DFT-PBEsol predicts that FeLiP (P4/nmm) has a theoretical density of 4.02 g/cm3 and a D(E<sub>F</sub>) of 0.51 per eV per atom. DFT-r2SCAN predicts that Ta<sub>2</sub>SnO<sub>6</sub> (R3m) has a total magnetic moment per atom of 0.00 μB per atom. AMSET without the carriers' screening of phonons (r²SCAN's bands fitted to HSE06's, with spin-orbit coupling) gives AuAsTe (C2/c) (temperature: 600, bands: hse06, carriers: electrons, doping: 19) a relative contribution of polar optical phonons to electron scattering in the pure crystal at 600 K of 72 %, a polar optical phonon scattering rate of electrons in the pure crystal at 600 K of 5.6 per ps, an n-type electrical conductivity from AMSET at a carrier density of 10¹⁹ cm⁻³ and T = 600 K of 975 S/cm and an AMSET thermopower at n = 10¹⁹ cm⁻³ and T = 600 K of -319 uV/K. r²SCAN+rVV10 gives LiGeNbO<sub>5</sub> (P2<sub>1</sub>/c) a ΔE<sub>f</sub> of -2.45 eV/atom. phonons alone in r²SCAN, at 300 K gives orthorhombic TaNbMo2C2N2 (Pmm2) an electron mean free path at 300 K of 33.6 nm. DFT-r2SCAN predicts that the (311) surface of MgCl2 (Fd-3m) has an E<sub>surf</sub> of 0.34 J/m². DFT-r2SCAN gives Ti5B6 (Cmmm) a total magnetic moment per atom of 0.00 μB per atom. DFT-r2SCAN predicts that GaSc<sub>4</sub>O (Cmcm) has an electron-phonon resistivity at 300 K along the direction of highest conductivity of 78.21 μΩ cm. r²SCAN+rVV10 gives ThK<sub>2</sub>Cl<sub>6</sub> (P-62m) a total magnetic moment per atom of 0.00 μB per atom. DFT-r2SCAN predicts that potassium yttrium tetrafluoride (KYF<sub>4</sub>) (P4/mmm) has a total magnetic moment per atom of 0.00 μB per atom. DFT-HSE06 predicts that ZrGa<sub>2</sub>ZnN<sub>4</sub> (P3m1) (temperature: 300) has a HSE06 BTE lattice thermal conductivity κ<sub>L</sub> in the best-conducting direction at 300 K of 24.70 W/mK, a directionally averaged lattice thermal conductivity κ<sub>L</sub> of the isotopically pure crystal at 300 K from the HSE06 phonon BTE of 22.73 W/mK, a 4-phonon scattering normalised by total scattering for heat-transporting modes at 300 K (phonon Boltzmann equation, HSE06 hybrid DFT) of 7.5 %, a phonon MFP at 50% of cumulative κ<sub>L</sub> at 300 K from the HSE06 Boltzmann transport equation of 42.9 nm, a BTE-calculated a-axis lattice thermal conductivity κ<sub>L</sub> at T = 300 K at the HSE06 level of 24.70 W/mK and a κ<sub>L</sub> along b at 300 K (BTE, HSE06) of 24.70 W/mK. DFT-r2SCAN predicts that the (11-23) surface of Y3ScO6 (R-3) has an E<sub>surf</sub> of 1.40 J/m².